{"compound": "CoAl (010) surface", "space_group": "C2/m", "system": "t_film = 3.9 Å", "method": "DFT (PBE)", "net spin moment [μ_B/atom]": 0.6}
{"compound": "TiNb2Co9", "space_group": "Cmmm", "method": "DFT (PBEsol)", "net spin moment [μ_B/atom]": 0.0}
{"compound": "MoFe2B4", "space_group": "Immm", "method": "DFT (PBEsol)", "net spin moment [μ_B/atom]": 0.2}
{"compound": "Na2CuO2 (010) surface", "space_group": "Immm", "system": "t_film = 6.8 Å", "method": "RPBE", "net spin moment [μ_B/atom]": 0.0}
{"compound": "MnBi", "space_group": "P63/mmc", "system": "(11-20) surface, 8.4 Å film", "method": "MS2", "net spin moment [μ_B/atom]": 1.8}
{"compound": "Co", "space_group": "Fm-3m", "method": "DFT (PBE)", "net spin moment [μ_B/atom]": 1.6, "measured": "saturation moment per atom = 1.7 μB (close-packed cubic)"}
{"compound": "LiCo3Fe3Ge4", "space_group": "R3m", "method": "rSCAN", "net spin moment [μ_B/atom]": 0.9}
{"compound": "Ni", "space_group": "Fm-3m", "system": "(111) surface, 9.9 Å film", "method": "DFT (PBE)", "net spin moment [μ_B/atom]": 0.6}
{"compound": "MnFeNi (110) surface", "space_group": "Pmmm", "system": "t_film = 8.0 Å", "method": "DFT (PBEsol)", "remark": "doubtful", "net spin moment [μ_B/atom]": 0.6}
{"compound": "Cu2Sb-type MnAlGe (100) surface", "system": "t_film = 9.6 Å", "method": "DFT-LDA", "net spin moment [μ_B/atom]": 0.7}
{"compound": "CrP", "system": "slab model of the (001) surface, roughly 9 Å in thickness, outermost P sites occupied by Sb", "method": "DFT (PBEsol)", "net spin moment [μ_B/atom]": 0.5}
{"compound": "NiFe", "space_group": "C2/m", "system": "(100) surface, 4.1 Å film", "method": "DFT (r2SCAN)", "net spin moment [μ_B/atom]": 1.8}
{"compound": "FeCo3", "space_group": "P4/mmm", "method": "DFT (PBE)", "net spin moment [μ_B/atom]": 1.9}
{"compound": "delafossite AgCrO2", "space_group": "R-3m", "system": "(10-10) surface, 4.4 Å film", "method": "optB88-vdW", "remark": "not the ground state", "net spin moment [μ_B/atom]": 0.8}
{"compound": "CdMnZnTe3", "space_group": "Imm2", "method": "DFT-LDA", "net spin moment [μ_B/atom]": 0.8}
{"compound": "MoGeO4 (010) surface", "space_group": "Cmmm", "system": "t_film = 10.1 Å", "method": "AM05", "remark": "not the ground state", "net spin moment [μ_B/atom]": 0.2}